| formula | case | functional | remark | thermochemical threshold energy at 0 K [eV] |
|---|---|---|---|---|
| gas-phase dissociative electron attachment e⁻ + TiF2(NMe2)2 → TiF(NMe2)2 + F⁻ | - | ωB97M-V//ωB97X-D3(BJ) | not checked against measurements | 2.65 |
| gas-phase dissociative ionization e⁻ + Ge(OH)(OtBu) → Ge(OtBu) + OH⁺ + 2 e⁻ | - | ωB97M-V//ωB97X-D3(BJ) | not checked against measurements | 17.48 |
| gas-phase ion-pair formation e⁻ + MeOCH2CH2OMe → CH3OCH2CH2OCH2⁺ (rearranged) + H⁻ + e⁻ | parent molecule: 1,2-dimethoxyethane | CCSD(T)//ωB97X-D3(BJ) | not checked against measurements | 9.52 |
| the gas-phase dissociative electron attachment e⁻ + MoO2Cl(NH2) → MoO2Cl⁻ + NH2 | - | r2SCAN-D4//ωB97X-D3(BJ) | not checked against measurements; a ground state's spin is unsure | 1.60 |
| gas-phase electron-impact dissociative ionization e + CHF2O → COF2⁺ + H + 2e | parent molecule: difluoromethoxy radical | PBE0-D3(BJ)//ωB97X-D3(BJ) | not checked against measurements | 12.97 |
| gas-phase dissociative electron attachment e⁻ + SbCl2(SMe) → SbCl2⁻ + SMe | - | B2GP-PLYP-D3(BJ)//ωB97X-D3(BJ) | not checked against measurements; a ground state's spin is unsure | 0.71 |
| gas-phase dissociative electron attachment e⁻ + MeC≡CMe → CH3CC⁻ + CH3 | parent molecule: 2-butyne | r2SCAN-D4//ωB97X-D3(BJ) | not checked against measurements | 2.52 |
| gas-phase dissociative electron attachment e⁻ + SiH3CH2SiH2Me → SiH2Me⁻ + CH2SiH3 | parent molecule: 1,3-disilabutane | r2SCAN-D4//ωB97X-D3(BJ) | not checked against measurements | 2.51 |
| gas-phase ion-pair formation e⁻ + Sn(tBu)(NMe2) → Sn(tBu)⁺ + NMe2⁻ + e⁻ | - | r2SCAN-D4//ωB97X-D3(BJ) | not checked against measurements | 8.65 |
| the gas-phase dissociative ionization e⁻ + IrOBr3 → IrOBr2⁺ + Br + 2 e⁻ | - | r2SCAN-D4//ωB97X-D3(BJ) | not checked against measurements | 11.02 |
| gas-phase dissociative ionization e⁻ + GaBr3(NHMe2) → GaBr3⁺ + HNMe2 + 2 e⁻ | - | PBE0-D3(BJ)//ωB97X-D3(BJ) | not checked against measurements | 11.74 |
| electron-impact ion-pair formation of Cr⁺ and Br⁻ from gas-phase CrBr | - | r2SCAN-D4//ωB97X-D3(BJ) | not checked against measurements | 7.32 |
| dipolar dissociation (DD) channel e⁻ + InBrI → I⁻ + [InBr]⁺ + e⁻ (gas phase) | - | CCSD(T)//ωB97X-D3(BJ) | not checked against measurements | 7.11 |
| the gas-phase dissociative electron attachment e⁻ + ReF → Re + F⁻ | - | r2SCAN-D4//ωB97X-D3(BJ) | not checked against measurements; includes a large, rough spin-orbit shift; a ground state's spin is unsure | 1.45 |
| the gas-phase dissociative electron attachment e⁻ + Si(nPr)(OMe) → Si(nPr)⁻ + OCH3 | - | r2SCAN-D4//ωB97X-D3(BJ) | not checked against measurements | 3.36 |
| SiF2(OAc)⁻ formation by electron attachment to gas-phase SiF3(OAc) with loss of a neutral fluorine atom | - | PBE0-D3(BJ)//ωB97X-D3(BJ) | not checked against measurements | 4.34 |
| gas-phase dissociative ionization e⁻ + SnMe(NH2)3 → SnMe(NH2)2 + NH2⁺ + 2 e⁻ | - | ωB97M-V//ωB97X-D3(BJ) | not checked against measurements | 14.29 |
| gas-phase ion-pair formation e⁻ + PhNMe2 → C7H8N⁺ (SMILES C[N]c1ccccc1) + CH3⁻ + e⁻ | parent molecule: N,N-dimethylaniline | ωB97M-V//ωB97X-D3(BJ) | not checked against measurements | 10.54 |
| gas-phase dissociative ionization e⁻ + IrCp(PMe3) → IrCp + PMe3⁺ + 2 e⁻ | - | B2GP-PLYP-D3(BJ)//ωB97X-D3(BJ) | not checked against measurements | 10.81 |
| the gas-phase dissociative electron attachment e⁻ + IrH(CO) → Ir(CO)⁻ + H | - | ωB97M-V//ωB97X-D3(BJ) | not checked against measurements; unsure, as CCSD(T) disagrees | 1.74 |
| dissociative ionization of gaseous MoOClI into MoClI + O⁺ + 2 e⁻ by electron impact | - | ωB97M-V//ωB97X-D3(BJ) | not checked against measurements | 20.26 |
| gas-phase EI fragmentation Rh(PF3) + e⁻ → [PF3]⁺ + Rh + 2e⁻ | - | ωB97M-V//ωB97X-D3(BJ) | not checked against measurements; a ground state's spin is unsure; an atom's spin-orbit lowering may be too small | 13.67 |
| reaction ZrCl4(PH3)(g) + e⁻ → ZrCl4(g) + PH3⁺(g) + 2e⁻ | - | r2SCAN-D4//ωB97X-D3(BJ) | not checked against measurements | 10.06 |
| gas-phase dissociative electron attachment e⁻ + GeMe2(OH)2 → GeMe(OH)2 + CH3⁻ | - | ωB97M-V//ωB97X-D3(BJ) | not checked against measurements | 3.36 |
| the gas-phase dissociative ionization e⁻ + EtSH → C2H5 + SH⁺ + 2 e⁻ | parent molecule: ethanethiol | PBE0-D3(BJ)//ωB97X-D3(BJ) | not checked against measurements | 13.41 |
| reaction Al(OH)2(g) + e⁻ → Al(OH)(g) + OH⁺(g) + 2e⁻ | - | r2SCAN-D4//ωB97X-D3(BJ) | not checked against measurements | 16.56 |
| the gas-phase dissociative ionization e⁻ + Ir(CO)(PH3) → Ir(CO) + PH3⁺ + 2 e⁻ | - | CCSD(T)//ωB97X-D3(BJ) | not checked against measurements | 11.58 |
| dissociative ionization of gaseous SnF2Br2 into SnF2Br + Br⁺ + 2 e⁻ by electron impact | - | PBE0-D3(BJ)//ωB97X-D3(BJ) | not checked against measurements | 14.73 |
| gas-phase dissociative ionization e⁻ + InH2(OEt) → InH2 + OEt⁺ (rearranged) + 2 e⁻ | - | r2SCAN-D4//ωB97X-D3(BJ) | not checked against measurements | 9.54 |
| the gas-phase dissociative electron attachment e⁻ + GeH2(NMe2) → GeH2⁻ + NMe2 | - | CCSD(T)//ωB97X-D3(BJ) | not checked against measurements | 1.07 |
| the gas-phase dissociative electron attachment e⁻ + Ru(CO)3(NH3) → Ru(CO)2(NH3)⁻ + CO | - | r2SCAN-D4//ωB97X-D3(BJ) | not checked against measurements | 1.15 |
| the gas-phase dissociative electron attachment e⁻ + Zn(SH)2 → Zn(SH)⁻ + SH | - | B2GP-PLYP-D3(BJ)//ωB97X-D3(BJ) | not checked against measurements | 1.81 |